Computed values

crystal; space group; functional; enthalpy of mixing ΔH_mix from the Cmc21 end members Cs2SeS2 and Cs2SeTe2 [meV atom⁻¹]
Cs2SeTeS; #9; HSE06; 17.56